DFT-HSE06 predicts that Hf2PdN (P63/mmc) has a D(E) averaged from about 0.2 eV below to about 0.2 eV above E_F of 0.509 states/eV per atom.
rev-vdW-DF2 predicts that trigonal LaScNi2Sn2 (P-3m1) (at 1 GPa) has a D(E) averaged from about 0.2 eV below to about 0.2 eV above E_F of 0.491 states/eV per atom.
r²SCAN+rVV10 gives tetragonal Sb4GaNAs4 (I-4) a D(E) averaged from about 0.2 eV below to about 0.2 eV above E_F of 0.100 states/eV per atom.
MS2 predicts that tetragonal Ti2MoAl (P4/mmm) has a D(E) averaged from about 0.2 eV below to about 0.2 eV above E_F of 0.639 states/eV per atom and an average v_F of 3.641 10⁵ m/s.
DFT-r2SCAN gives Ni2Ag2SnSb (P4mm) (on the lattice of Ag2Au2SnSb) a D(E) averaged from about 0.2 eV below to about 0.2 eV above E_F of 0.591 states/eV per atom.
HISS+SOC predicts that tetragonal Sr3CaMg2 (P4/mmm) (on the lattice of Ba3CaMg2) has a D(E) averaged from about 0.2 eV below to about 0.2 eV above E_F of 0.887 states/eV per atom.
DFT-r2SCAN gives cubic Sc6Al2CN (Fm-3m) (-1.2% uniaxial strain along [111]) a D(E) averaged from about 0.2 eV below to about 0.2 eV above E_F of 0.314 states/eV per atom, an E(ε) − E(0) of 1.721 meV atom⁻¹ and a σ (uniaxial, tension positive) of -2.628 GPa.
GFN1-xTB (tight binding) predicts that orthorhombic SnCGeSi5 (Pmm2) has a D(E) averaged from about 0.2 eV below to about 0.2 eV above E_F of 0.098 states/eV per atom.
DFT-PBEsol gives Sc2HfIr2 (P-3m1) (+1.5% uniaxial strain along [11-20]) a D(E) averaged from about 0.2 eV below to about 0.2 eV above E_F of 0.592 states/eV per atom, an E(ε) − E(0) of 1.966 meV atom⁻¹ and a σ (uniaxial, tension positive) of 2.148 GPa.
r²SCAN+SOC gives LaPt2Cd2 (I4/mmm) (on the lattice of LaPt2Sn2) a D(E) averaged from about 0.2 eV below to about 0.2 eV above E_F of 0.631 states/eV per atom.
DFT-r2SCAN predicts that orthorhombic Zr2Ta2C3Si (Imm2) has a D(E) averaged from about 0.2 eV below to about 0.2 eV above E_F of 0.268 states/eV per atom.
DFT-PBEsol gives Zr2TaN3 (Immm) (on the lattice of Zr2VN3) a D(E) averaged from about 0.2 eV below to about 0.2 eV above E_F of 0.342 states/eV per atom.
DFT-PBEsol predicts that monoclinic In2SnBi2 (C2/m) (+0.5% biaxial strain in the (100) plane) (remark: doubtful) has a D(E) averaged from about 0.2 eV below to about 0.2 eV above E_F of 0.463 states/eV per atom.
DFT (LDA) gives Nb4AuZnC2 (P-6m2) (on the lattice of Nb4AuAlC2) a D(E) averaged from about 0.2 eV below to about 0.2 eV above E_F of 0.517 states/eV per atom.
DFT-HSE06 predicts that tetragonal Ba2IrO4 (I4/mmm) (+0.5% biaxial strain in the (110) plane) has a D(E) averaged from about 0.2 eV below to about 0.2 eV above E_F of 0.397 states/eV per atom, an E(ε) − E(0) of 0.502 meV atom⁻¹ and an average in-plane stress (tensile positive) of 1.037 GPa.
DFT (LDA) predicts that hexagonal Nb2BP (P6_3/mmc) has a D(E) averaged from about 0.2 eV below to about 0.2 eV above E_F of 0.284 states/eV per atom.
DFT-r2SCAN gives hexagonal Ti2Sn (P6_3/mmc) a D(E) averaged from about 0.2 eV below to about 0.2 eV above E_F of 0.472 states/eV per atom.
revTPSS gives orthorhombic Tl2Au2Se3S (Amm2) a D(E) averaged from about 0.2 eV below to about 0.2 eV above E_F of 0.069 states/eV per atom.
r²SCAN+SOC gives orthorhombic PbGe2Si2 (Imm2) (on the lattice of SnGe2Si2) a D(E) averaged from about 0.2 eV below to about 0.2 eV above E_F of 0.039 states/eV per atom.
DFT-PBEsol predicts that WPt2In (P4/mmm) has a D(E) averaged from about 0.2 eV below to about 0.2 eV above E_F of 0.621 states/eV per atom, a Hill shear modulus of 49.63 GPa, a VRH-averaged elastic modulus E of 137.9 GPa, a C11 of 298.0 GPa, a C12 of 154.1 GPa and a C13 of 169.7 GPa.
r²SCAN+rVV10 gives BaCrF6 (R-3m) (+1% biaxial strain in the (0001) plane, other dimensions held) (remark: doubtful: the run may have ended in a false, metastable or unconverged electronic or spin state) a D(E) averaged from about 0.2 eV below to about 0.2 eV above E_F of 0.635 states/eV per atom and a degree of spin polarisation around E_F of 100 %.
DFT-HSE06 gives rhombohedral Li2Hg2PSb (R3m) a D(E) averaged from about 0.2 eV below to about 0.2 eV above E_F of 0.035 states/eV per atom.
DFT-HSE06 predicts that Co4PdPt3 (I4/mmm) (remark: doubtful: it relaxed to a cell whose proportions differ from the given one's by over 8%) has a D(E) averaged from about 0.2 eV below to about 0.2 eV above E_F of 0.271 states/eV per atom, a degree of spin polarisation around E_F of -30.86 % and a largest local spin magnetic moment μ_spin of 2.487 μB.
vdW-DF-cx gives TlAs (P4/nmm) (remark: doubtful) a D(E) averaged from about 0.2 eV below to about 0.2 eV above E_F of 0.400 states/eV per atom.
SCAN predicts that cubic W3Ru (Pm-3m) has a D(E) averaged from about 0.2 eV below to about 0.2 eV above E_F of 0.851 states/eV per atom and an average v_F of 6.402 10⁵ m/s.
LDA (VWN) predicts that rhombohedral Ti3Mg2 (R-3m) (-2.4% biaxial strain in the (0001) plane) has a D(E) averaged from about 0.2 eV below to about 0.2 eV above E_F of 1.544 states/eV per atom, a degree of spin polarisation around E_F of 4.89 % and a largest local spin magnetic moment μ_spin of 0.556 μB.
r²SCAN+rVV10 gives hexagonal NiIr5 (P-6m2) a D(E) averaged from about 0.2 eV below to about 0.2 eV above E_F of 1.203 states/eV per atom, an intraband plasma frequency ω_p (isotropic average) of 7.003 eV, a basal-plane Drude plasma energy ħω_p of 7.353 eV, a ħω_p,c of 6.244 eV, an orientation-averaged ρλ product of 5.538 10⁻¹⁶ Ω m² and an in-plane ρ_0 × λ (⊥ c) of 5.146 10⁻¹⁶ Ω m².
mBEEF predicts that hexagonal W2P3 (P-6m2) has a D(E) averaged from about 0.2 eV below to about 0.2 eV above E_F of 0.222 states/eV per atom.
vdW-DF2 predicts that tetragonal SrLaGa4 (I-4m2) (on the lattice of SrLaSi4) has a D(E) averaged from about 0.2 eV below to about 0.2 eV above E_F of 0.782 states/eV per atom.
DFT-r2SCAN predicts that tetragonal BaCa3Zn2 (P4mm) (on the lattice of BaSr3Zn2) (remark: doubtful) has a D(E) averaged from about 0.2 eV below to about 0.2 eV above E_F of 0.947 states/eV per atom.
DFT-HSE06 predicts that tetragonal Hf2Ge (I4/mcm) (+3% uniaxial strain along [100]) (remark: doubtful) has a D(E) averaged from about 0.2 eV below to about 0.2 eV above E_F of 0.324 states/eV per atom.
DFT (LDA) gives Y2Pt2In (Immm) a D(E) averaged from about 0.2 eV below to about 0.2 eV above E_F of 0.583 states/eV per atom.